Simulation summary

Crystal  Space group  System  Method  Remark  E_f [eV]
Sc₂La₃Ge₃  P6₃/mcm  Ge(Sc)⁰ defect, 32-atom cell, chemical potentials of the pure elements  r²SCAN  -  0.2
ZrTi3N  Pm-3m  neutral Zr vacancy, 35-atom cell, from the pure elements  r²SCAN  -  2.4
ordered CdSe₀.₆₂₅Te₀.₃₇₅  P3m1  V(Se)⁰ defect (site 5 of 5), 48-atom cell, chemical potentials of the pure elements  PBEsol  -  2.7
Nb₅B₂As  Fmmm  V(B)⁰ defect, 32-atom cell, chemical potentials of the pure elements  BEEF-vdW  doubtful: it includes the strain energy of another functional's geometry  3.3
Al₂GaYN₄  Pm  V(N)⁰ defect (next to 3 Al), 32-atom cell, chemical potentials of the pure elements  r²SCAN  -  4.8
SnHf₃N₂  P6₃/mmc  V(Hf)⁰ defect (6-fold site), 36-atom cell, chemical potentials of the pure elements  PBEsol  -  3.1
BiRh₂Ba₃O₉  P3̄m1  Oᵢ⁰ defect, 30-atom cell, chemical potentials of the pure elements  HSE06  doubtful: it includes the strain energy of another functional's geometry  1.0
Cd4Zn3SeTe6  R3m  neutral Te-on-Cd antisite (site 1 of 4), 42-atom cell, from the pure elements  LDA  doubtful: it includes the strain energy of another functional's geometry  2.2
V3W  P4/mmm  neutral W vacancy, 32-atom cell, W-rich  HSE06  doubtful: it includes the strain energy of another functional's geometry  3.4
InCaGe  P6₃/mmc  V(Ca)⁰ defect (next to 6 Ge), 36-atom cell, chemical potentials of the pure elements  PBEsol  -  2.5
Ca2AsH  Cmcm  neutral Ca vacancy (8-fold site), 32-atom cell, from the pure elements  SevenNet-l3i5 (machine-learned potential)  -  3.0
NbHfPb₂O₆  I4mm  V(O)⁰ defect (site 2 of 3), 30-atom cell, chemical potentials of the pure elements  PBEsol  -  4.8
ordered Sn₀.₄₃₇₅Ge₀.₅₆₂₅  P3m1  V(Ge)⁰ defect (site 3 of 9), Ge-rich case, periodic cell with 48 atoms  PET-OMat-S (machine-learned potential)  -  1.5
La3Au3Zn8  P-1  neutral Au interstitial, 28-atom cell, from the pure elements  SG4  doubtful: it includes the strain energy of another functional's geometry  0.5
Ba2ZnIn3Ga4  P-4m2  neutral Ga vacancy (site 3 of 3), 30-atom cell, from the pure elements  HSE06  doubtful: it includes the strain energy of another functional's geometry  1.2
Cd4HgZnSe6  P3m1  neutral Cd-on-Hg antisite, 48-atom cell, from the pure elements  PBEsol  -  -0.8
Ag₇Au₄  P6̄m2  V(Au)⁰ defect (11-fold site), Au-rich case, periodic cell with 33 atoms  PET-OMat-S (machine-learned potential)  -  0.6
Ti4Ir3  P63/m  neutral Ir-on-Ti antisite (next to 5 Ir and 7 Ti), 28-atom cell, Ti-rich  SevenNet-l3i5 (machine-learned potential)  -  1.1
Zn₃CoTi₄  P4/mmm  V(Ti)⁰ defect (next to 4 Co, 6 Ti and 4 Zn), 32-atom cell, chemical potentials of the pure elements  r2SCAN+rVV10  doubtful: a missing or small moment may come from starting with too little spin, or none  1.5
Pt₂CoFe  Cm  Pt(Co)⁰ defect, 36-atom cell, chemical potentials of the pure elements  MACE-MPA-0 (machine-learned potential)  -  0.0
Bi₂YbO₄I  P4/mmm  I(Bi)⁰ defect, 32-atom cell, chemical potentials of the pure elements  SevenNet-l3i5 (machine-learned potential)  -  0.2
Ga₃In₃P₂As₄  P3m1  V(In)⁰ defect (next to 1 As and 3 P), 48-atom cell, chemical potentials of the pure elements  r²SCAN  doubtful  4.1
NaZnSO4F  C2/c  neutral O vacancy (site 2 of 2), 32-atom cell, from the pure elements  r²SCAN  -  3.0
Ag₃Au₁₂Mn  P4/mmm  Mn(Au)⁰ defect (site 3 of 5), 32-atom cell, chemical potentials of the pure elements  PET-OMat-S (machine-learned potential)  -  0.0